{"formula": "Th2Rh2Ga", "sg": "Immm", "xc": "DFT (r2SCAN)", "theoretical bandgap [eV]": 0.0}
{"formula": "Cr2Si4O11", "sg": "C2/m", "xc": "r²SCAN+U+rVV10", "theoretical bandgap [eV]": 2.0}
{"formula": "LiMnP", "sg": "P4/nmm", "xc": "hybrid DFT (HSE06)", "theoretical bandgap [eV]": 1.5}
{"formula": "MgMoN2", "sg": "R3m", "xc": "hybrid DFT (HSE06)", "theoretical bandgap [eV]": 1.4}
{"formula": "Al2O3", "sg": "P-1", "xc": "DFT (r2SCAN)", "theoretical bandgap [eV]": 5.9, "expt.": "Al2O3 (α, R-3c): band gap = 8.8 eV (300 K)"}
{"formula": "Cu2CdSiSeS3", "sg": "Cm", "xc": "DFT (r2SCAN)", "theoretical bandgap [eV]": 1.2}
{"formula": "Ba2TiF6", "sg": "P21", "xc": "r²SCAN+U", "theoretical bandgap [eV]": 1.6}
{"formula": "Be2PN3", "sg": "Cmc21", "xc": "hybrid DFT (HSE06)", "theoretical bandgap [eV]": 6.3}
{"formula": "Sr3Al3N5", "sg": "P-1", "xc": "hybrid DFT (HSE06)", "theoretical bandgap [eV]": 3.4}
{"formula": "LaHfCoSi", "sg": "Pmm2", "xc": "DFT (r2SCAN)", "theoretical bandgap [eV]": 0.0}
{"formula": "ZnAl2SnO5", "sg": "C2/m", "xc": "r²SCAN+rVV10", "theoretical bandgap [eV]": 2.6}
{"formula": "CuRuO3", "sg": "Im-3", "xc": "r²SCAN+U", "theoretical bandgap [eV]": 0.0}
{"formula": "SrSc2SiO6", "sg": "P21/c", "xc": "DFT (r2SCAN)", "theoretical bandgap [eV]": 5.0}
{"formula": "InVO4", "sg": "P3121", "xc": "DD-RSH-CAM with spin-orbit coupling", "theoretical bandgap [eV]": 7.1}
{"formula": "BaSrZrO4", "sg": "C2/m", "xc": "DFT (r2SCAN)", "theoretical bandgap [eV]": 3.7}
{"formula": "Al2S3", "sg": "I-42d", "case": "start: HSE06", "xc": "GW (G0W0 from HSE06)", "theoretical bandgap [eV]": 6.8, "expt.": "Al2S3 (wurtzite): band gap = 4.1 eV (298 K)"}